| Formula | Space group | Case | Theory | Remark | Result |
|---|---|---|---|---|---|
| Sc5SiS4 | I4/m | interstitial He | r²SCAN | - | binding energy of one added He atom -2.37 eV; volume that one added He atom takes up 9.0 Å³; change of the cell's net moment with one He atom added 0.00 μB |
| triclinic ScPm15Se8O48 | P1, no. 1 | - | r²SCAN | 4f moments left out | magnetic moment 0.00 μB/atom |
| L12 Fe3Ni | Pm-3m | - | r²SCAN | - | magnetic moment 2.29 μB/atom |
| monoclinic ordered ZnGeAs0.5P1.5 | C2, no. 5 | - | a search for surface states (r2SCAN) | may differ on a face or cut of like energy | theoretical semilocal surface band gap 0.64 eV |
| orthorhombic Zn3Rh2Li | Cmmm, no. 65 | - | r2SCAN+rVV10 | - | shear modulus 59 GPa; Young's modulus 154 GPa |
| monoclinic HgAg2SiTe3Se | Cm, no. 8 | - | HSE | - | theoretical band gap 0.93 eV |
| tetragonal Ir2ZrSi2 | P4/nmm, no. 129 | - | r²SCAN | - | shear modulus 65 GPa; Young's modulus 178 GPa |
| KCdAsO4 | Pnma | (210) surface | r²SCAN | - | surface energy 0.62 J/m2 |